The reaction O-H* + Si2Cl6 → O-Si(SiCl3)Cl2* + HCl (first ligand exchange; SiCl3 = trichlorosilyl) on hydroxylated m-HfO₂(001) with 7.6 bridging OH groups per nm² (in-plane supercell area 1.06 nm²) was studied in r2SCAN+rVV10 (remark: other bonds change too), where its zero-point correction to ΔE_rxn, from the separated reactants to the separated products equals -0.10 eV.
Within r2SCAN+rVV10, the reaction Si-Si + H2O → Si-OH + H-Si of one molecule with one Si-Si bond in amorphous H₁₂Si₁₀₈ (a-Si:H, 10 at.% H) (for a typical Si–Si bond of 2.34 Å, with 4 Si neighbors on the attacked atom and 4 on the leaving atom, whose other bonds make angles of 106°, 106° and 109° with this bond) (remark: a learned potential made the glass; other bonds change too; some cells of the glass have a lower form) is found to have a zero-point vibrational energy correction to the reaction energy (isolated molecule and bare glass as reactants) of -0.02 eV.
Within r2SCAN+rVV10, the etch step *IrF4 + *F → IrF5(g) (the Ir is an adatom, and takes F from the terrace) on Ir(111) + 3.9 F nm⁻² (terrace) (1.02 nm² slab cell) (remark: the open-shell product is less sure) is found to have a ZPVE correction to the reaction energy to the isolated products of -0.02 eV.
The reaction BH3(g) → BH2* + H* (dissociative adsorption) at two bonded surface atoms (bare Si and bare Si) on otherwise H-covered Si(110) (1.25 nm² cell) was studied in r2SCAN+rVV10, where its change in the product's energy relative to the separated reactants on including ZPE equals 0.07 eV.
Within r2SCAN+rVV10, the etch step (*F)2(*O)2(*OH)GaF → the surface without it + GaF3(g) (GaF3 leaving; once the site has reacted with 3 HF) on a-InGaZnO₄ surface, no adsorbates (1.16 nm² slab cell) (remark: one patch of a glass that a learned potential made; other bonds change too) is found to have a ZPVE correction to the reaction energy to the isolated products of -0.03 eV.
Within r2SCAN+rVV10, the reaction Al-O + H2O → Al-OH + H-O of one molecule with one Al-O bond in amorphous HfAl₂O₅ network (at one 1.73 Å bond selected for low transition-state and product energies, attacked Al coordinated by 4 O, leaving O by 3 Al, Al–O–Al angles of 116° and 125° to the breaking bond) (remark: a learned potential made the glass; other bonds change too; the molecule falls apart with next to no barrier; the attacked bond doesn't fully break) is found to have a zero-point vibrational energy correction to the reaction energy (isolated molecule and bare glass as reactants) of 0.13 eV.
The reaction H(g) + NH2* → NH* + H2(g) (abstraction by a radical) at a surface C atom at a step's edge on otherwise H-covered 4H-SiC(0001) with bilayer steps (a neighbouring C bears H, 2.62 nm² cell) was studied in r2SCAN+rVV10, where its zero-point correction to ΔE_rxn, from the separated reactants to the separated products equals -0.11 eV.
Within r2SCAN+rVV10, the reaction BH3(g) + H* → BH2* + H2(g) (exchange with a surface group; the two bonds swap partners) at a surface Ge atom next to Si on Si(001)-(2×1):H (in-plane supercell area 2.36 nm²) is found to have a zero-point correction to ΔE_rxn, from the separated reactants to the separated products of -0.07 eV.
The reaction OH* + MeSO3H → O3SMe* + H2O (surface group's replacement) on OH-covered wurtzite ZnO(0001) with 5.6 bridging OH groups per nm² (in-plane supercell area 1.08 nm²) was studied in r2SCAN+rVV10 (remark: the polar slab has an unscreened field; the product isn't quite the equation's), where its zero-point correction to ΔE_rxn, from the separated reactants to the separated products equals -0.03 eV.
The ligand transfer F* + BBr3 → Br* + BFBr2, which hands Br to a top Al atom (originally bonded to 3 O and 3 F) on fluorinated α-Al₂O₃(0001) with 15.3×10¹⁴ F/cm² (1.37 nm² slab cell) was studied in r2SCAN+rVV10 (remark: a surface atom is also pulled from its site; the product has a lower form), where its change in zero-point energy from the separated reactants to the separated products equals 0.00 eV.
Within r2SCAN+rVV10, the etch step *CuCl + *Cl → CuCl2(g) (the Cu is an adatom, and takes Cl from the terrace) on Cu(100) with 3.9 Cl per nm² on its terrace (1.01 nm² cell) (remark: the open-shell product is less sure) is found to have a ZPVE correction to the reaction energy to the isolated products of -0.02 eV.
Within r2SCAN+rVV10, the reaction CH3* + H* → CH4(g) (recombinative desorption) at an adatom and the nearest rest atom (N-CH3 and Ga-H) on otherwise H-covered GaN(0001)-(2×2) N-adatom surface (in-plane supercell area 1.05 nm²) is found to have a zero-point correction to ΔE_rxn, to the separated products of -0.04 eV.
The ligand transfer F* + BCl3 → Cl* + BFCl2, which hands Cl to the added Al atom (originally bonded to 5 F; already with 2 Cl in place of as many F) on alpha-AlF₃ (01-12) slab with one surplus AlF₃ formula unit on the surface (1.92 nm² slab cell) was studied in r2SCAN+rVV10 (remark: other bonds change too; the product has a lower form), where its change in zero-point energy from the separated reactants to the separated products equals 0.00 eV.
The etch step (*O)2SiF2 + ClF3(g) → (*O)SiF3 + *OClF2 (ClF3 breaking the Si-O back bond) on α-quartz SiO2(0001) with 9.7 F per nm² (1.44 nm² slab cell) was studied in r2SCAN+rVV10 (remark: other bonds change too), where its zero-point correction to ΔEr, infinitely separated reactants to product equals 0.03 eV.
The etch step *MoI2 + *I → MoI3(g) (the Mo is an adatom, and takes I from the terrace) on Mo(110) + 3.6 I nm⁻² (terrace) (1.12 nm² slab cell) was studied in r2SCAN+rVV10 (remark: another form of the site takes a further ligand with no barrier; the open-shell product is less sure), where its ZPVE correction to the reaction energy to the isolated products equals -0.03 eV.
The reaction Cl* + H* → HCl(g) (recombinative desorption) at the two atoms of one dimer (Ge-Cl and Ge-H) on otherwise H-terminated Ge(001)-2×1 with +1.5% in-plane strain (in-plane supercell area 2.64 nm²) was studied in r2SCAN+rVV10, where its zero-point correction to ΔE_rxn, to the separated products equals -0.06 eV.
Within r2SCAN+rVV10, the etch step *WO + *Cl → WOCl(g) (the W is an adatom, and takes Cl from the terrace) on W(110) + 0.9 Cl nm⁻² (terrace) (1.13 nm² slab cell) (remark: the open-shell product is less sure) is found to have a ZPVE correction to the reaction energy to the isolated products of -0.05 eV.
The reaction Si-O + NH3 → Si-NH2 + H-O of one molecule with one Si-O bond in amorphous Si₄O₅N₂ network (representative scissile bond of 1.62 Å, attacked Si center bearing 3 O and 1 N, departing O 2-fold coordinated by Si with a bond angle of 124°) was studied in r2SCAN+rVV10 (remark: a learned potential made the glass; other bonds change too; the attacked bond doesn't fully break), where its zero-point vibrational energy correction to the reaction energy (isolated molecule and bare glass as reactants) equals 0.16 eV.
Within r2SCAN+rVV10, the reaction H* + H* → H2(g) (recombinative desorption) at two neighbouring top atoms (N-H and N-H) on H-terminated AlN(000-1) (fractional H surface coverage 0.75, slab supercell with 1.00 nm² surface area per side) is found to have a zero-point correction to ΔE_rxn, to the separated products of -0.36 eV.
Within r2SCAN+rVV10, the etch step (*N)2(*NH)SiF + H2O(g) → (*N)(*NH)SiF(OH) + *NH (H2O breaking the Si-N back bond (to *N)) on amorphous Si₃N₄ surface terminated with 4.3 NH₂ and 4.3 NH per nm² (reacting Si: initial d(Si-F) = 1.61 Å, d(Si-N) = 1.70, 1.78, 1.82 Å, 1.82 Å bond broken, 1.16 nm² supercell) (remark: its edge-sharing tetrahedra may be unusually reactive; one patch of a glass that a learned potential made; one site of one small amorphous model; the surface is metastable, as it has a lower form) is found to have a zero-point term in the energy of reaction, referenced to the separated reactants of 0.16 eV.
The reaction Cl* + H* → HCl(g) (recombinative desorption) at neighbouring atoms of two dimers in one row (Si-Cl and Ge-H) on otherwise uncovered Si₀.₇₅Ge₀.₂₅(001)-2×1, commensurate with the silicon lattice at −1.0% strain (in-plane supercell area 2.36 nm²) was studied in r2SCAN+rVV10 (remark: one random arrangement of the alloy), where its zero-point correction to ΔE_rxn, to the separated products equals -0.07 eV.
The etch step *TiI + *I → TiI2(g) (the Ti is an adatom, and takes I from the terrace) on Ti(0001) with 0.8 I per nm² on its terrace (1.19 nm² cell) was studied in r2SCAN+rVV10 (remark: r2SCAN+rVV10's magnetism here may be an artefact; the open-shell product is less sure), where its ZPVE correction to the reaction energy to the isolated products equals -0.03 eV.
Within r2SCAN+rVV10, the reaction Si2H6(g) → SiH3* + SiH3* (dissociative adsorption) at the two atoms of one dimer (bare As and bare As) on bare (001) face of GaAs with the β-type centered (4×4) reconstruction (dimer in the middle position of its block, in-plane cell area 1.28 nm²) (remark: other bonds change too) is found to have a change in the product's energy relative to the separated reactants on including ZPE of 0.03 eV.
Within r2SCAN+rVV10, the etch step *InF2 + HCl(g) → *InF2-Cl + H (on 1 O) (HCl splitting its H-Cl bond) on fluorinated bixbyite In2O3(111), with 3.4 bridging F per nm² (1.78 nm² cell) is found to have a zero-point term in the energy of reaction, referenced to the separated reactants of 0.14 eV.